Computed values

pristine cubic TaN(100), distorted, MoO2Cl2 adsorbed on a full inhibitor layer of (dimethylamino)trimethylsilane (bound by SiMe3(NMe2) → SiC5H14N* + ½ H2; 1.9 per nm²), 1.54 nm² cell, gas at 10 Pa
functional: transition-state theory on r2SCAN+rVV10
remark: not checked against measurements; its electronic state is in doubt; the ideal slab's distortion is peculiar to this cell; with estimated vibrations
base-10 logarithm of the equilibrium fractional coverage of the intact adsorbate at 400 °C, without reactions: 0.0

amorphous WO3 with 4.1 OH/nm² (model of the native oxide on W), MoCl5 adsorbed on a full inhibitor layer of acetic acid (bound by AcOH + OH* → C2H3O2* + H2O; 3.4 per nm²), 1.46 nm² cell
functional: r2SCAN+rVV10
remark: one patch of a glass that a learned potential made
closest approach of the molecule's Mo to any inhibitor O atom: 2.16 Å
h(Mo) of the precursor above the uppermost heavy atom of the unperturbed layer: 1.0 Å
net charge of the adsorbed molecule by Bader charge analysis: -0.08 e

(001)-oriented monoclinic HfO2 with an aminated surface of 3.8 NH2 bridges and 3.8 OH bridges per nm², reaction MoCl5 → MoCl4* + Cl*, 1.06 nm² cell, gas at 10 Pa
functional: transition-state theory on rev-vdW-DF2//r2SCAN+rVV10
remark: this method missed its lab check on sticking probabilities; a higher saddle may lie on the way; an unconfirmed saddle; the adsorbed molecule has a nearly broken bond; the product can fall back, so it assumes a further step that takes 1 s; the saddle may be that of another motion; the slab has a lower form; with estimated vibrations
log₁₀ of the net reaction rate per surface site (s⁻¹) at 150 °C, side reactions ignored: -0.1
log₁₀ of the net reaction rate per surface site (s⁻¹) at 250 °C, side reactions ignored: -0.8
log₁₀ of the net reaction rate per surface site (s⁻¹) at 350 °C, side reactions ignored: -2.8
log₁₀ of the net reaction rate per surface site (s⁻¹) at 450 °C, side reactions ignored: -4.4

bare Cu(111), reaction HfCl4 → HfCl3* + Cl* at a full inhibitor layer of 1,3-diisopropylimidazol-2-ylidene (bound by IiPr → IiPr*; 1.3 per nm²), 1.48 nm² cell, gas at 10 Pa
functional: transition-state theory on optB88-vdW//r2SCAN+rVV10
remark: not checked against measurements; from a constrained structure, not a true saddle; the top may be a constrained point on the way into the layer; with estimated vibrations
Arrhenius activation energy referenced to the adsorbed state at 250 °C: 0.34 eV
log10[k(250 °C)/s⁻¹] for the adsorbed precursor state reacting: 8.8
log10 of the rate constant of the reverse reaction in s⁻¹ at 250 °C: 7.2
log10(forward TOF / s⁻¹) at 250 °C, without the back reaction: 1.9

a-Al2O3 with an OH site density of 7.2 sites/nm², reaction C7H5O2* + H* → PhCOOH at a full inhibitor layer of benzoic acid (bound by PhCOOH + OH* → C7H5O2* + H2O; 4.5 per nm²), 1.11 nm² cell
functional: optB88-vdW//r2SCAN+rVV10
remark: r2SCAN+rVV10 missed its lab check on layers' densities and losses; one patch of a glass that a learned potential made; the slab has a lower form
energy of reaction to the adsorbed products: 1.00 eV
reaction energy to the separated products: 1.70 eV
energy cost of desorbing the volatile by-product: 0.69 eV

Si(100)-(2×1), with one NH2 and one H on each dimer, and every NH2 on the same side of the row, reaction Si-H* + MoOCl4 → Si-Cl* + MoHOCl3, 1.18 nm² cell
functional: rev-vdW-DF2//r2SCAN+rVV10
remark: not checked against measurements
final-state energy with products adsorbed, relative to reactants at infinite separation: -0.87 eV
ΔE_rxn (separated reactants → separated products): -0.33 eV
energy cost of desorbing the volatile by-product: 0.54 eV

clean TiN(100), reaction Ru(tmm)(CO)3 → Ru(tmm)(CO)2* + CO* (Ru(tmm)(CO)3 = tricarbonyl(trimethylenemethane)ruthenium) at a full inhibitor layer of benzaldehyde (bound by benzaldehyde → benzaldehyde*; 2.2 per nm²), less one molecule per cell,, 1.78 nm² cell, gas at 10 Pa
functional: transition-state theory on r2SCAN+rVV10
remark: not checked against measurements; a higher saddle may lie on the way; from a constrained structure, not a true saddle; the product can fall back, so it assumes a further step that takes 1 s; with estimated vibrations
log₁₀ of the net reaction rate per surface site (s⁻¹) at 150 °C, side reactions ignored: -3.6
log₁₀ of the net reaction rate per surface site (s⁻¹) at 250 °C, side reactions ignored: -5.5
log₁₀ of the net reaction rate per surface site (s⁻¹) at 350 °C, side reactions ignored: -6.8

bare W(110), MoCl5 adsorbed on a full inhibitor layer of aniline (bound by aniline → C6H6N* + ½ H2; 2.7 per nm²), less one molecule per cell,, 1.48 nm² cell
functional: rev-vdW-DF2//r2SCAN+rVV10
remark: not checked against measurements
adsorption energy for molecular (undissociated) adsorption, negative if favourable: -4.66 eV

bare Ru(0001), reaction Ru(EtCp)2 → C14H17Ru* + H* (by C-H scission; Ru(EtCp)2 = bis(ethylcyclopentadienyl)ruthenium) at a full inhibitor layer of (diethylamino)trimethylsilane (bound by SiMe3(NEt2) → SiC7H18N* + ½ H2; 1.9 per nm²), less one molecule per cell,, 1.57 nm² cell
functional: r2SCAN+rVV10
remark: an unconfirmed saddle; the inhibitors move aside, over an unknown barrier
C–H distance between the reacting atoms in the transition state: 1.45 Å
H–Ru distance between the reacting atoms in the transition state: 1.73 Å
C–Ru distance between the reacting atoms in the transition state: 2.10 Å

amorphous SiO2 with 4.1 OH per nm², reaction O-H* + TiBr4 → O-TiBr3* + HBr at a full inhibitor layer of (dimethylamino)trimethylsilane (bound by SiMe3(NMe2) + H* → SiC3H9* + C2H7N; 2.8 per nm²), less one molecule per cell,, 1.45 nm² cell, gas at 10 Pa
functional: transition-state theory on HSE06-D3(BJ)//r2SCAN+rVV10
remark: not checked against measurements; one patch of a glass that a learned potential made; the slab has a lower form; with estimated vibrations
Arrhenius activation energy referenced to the adsorbed state at 400 °C: 0.73 eV
log10[k(400 °C)/s⁻¹] for the adsorbed precursor state reacting: 7.3
log10 of the rate constant of the reverse reaction in s⁻¹ at 400 °C: 8.9
Arrhenius desorption energy E_des of the gaseous product, T = 400 °C: 0.27 eV
log10 k_des (k_des in s⁻¹) for the gaseous product at 400 °C: 13.0
log10 of the reaction probability at 400 °C: -5.1

NH2/NH-terminated amorphous Si3N4 (4.3 NH2/nm², 4.3 NH/nm²), reaction N-H* + HfCp(NMe2)3 → N-Hf(C5H5)(NMe2)2* + HNMe2 (HfCp(NMe2)3 = (cyclopentadienyl)tris(dimethylamido)hafnium) at a full inhibitor layer of octylphosphonic acid (bound by OctPO3H2 + NH2* → PC8H18O3* + NH3; 4.3 per nm²), less one molecule per cell,, 1.16 nm² cell, gas at 10 Pa
functional: transition-state theory on optB88-vdW//r2SCAN+rVV10
remark: not checked against measurements; from a constrained structure, not a true saddle; its edge-sharing tetrahedra may be unusually reactive; one patch of a glass that a learned potential made; the final products' energy is unknown; the reference layer relaxed to a lower form; the slab has a lower form; with estimated vibrations
log₁₀ of the net reaction rate per surface site (s⁻¹) at 150 °C, side reactions ignored: -72.0
log₁₀ of the net reaction rate per surface site (s⁻¹) at 250 °C, side reactions ignored: -59.1
log₁₀ of the net reaction rate per surface site (s⁻¹) at 350 °C, side reactions ignored: -50.3

hydroxylated (-111) surface of monoclinic ZrO2, with 4.5 bridging OH groups per nm², reaction [C4H9S]* + Zr(NMe2)4 → NMe2* + [C4H9S]Zr(NMe2)3 (Zr(NMe2)4 = tetrakis(dimethylamido)zirconium) at a full inhibitor layer of butanethiol (bound by BuSH + OH* → C4H9S* + H2O; 3.0 per nm²), less one molecule per cell,, 1.33 nm² cell, gas at 10 Pa
functional: transition-state theory on HSE06-D3(BJ)//r2SCAN+rVV10
remark: not checked against measurements; no saddle was found; the adsorbed product is only the whole precursor, with a bridging ligand; the products lie above the transition state; with estimated vibrations
log₁₀ of the net reaction rate per surface site (s⁻¹) at 150 °C, side reactions ignored: -3.4
log₁₀ of the net reaction rate per surface site (s⁻¹) at 250 °C, side reactions ignored: -2.1
log₁₀ of the net reaction rate per surface site (s⁻¹) at 350 °C, side reactions ignored: -1.2